Crystal	Space group	Case	Theory	Electron affinity (EA) [eV]
Cd2GeSe4	I-42m	(101) surface, 10.5 Å film	HISS	3.84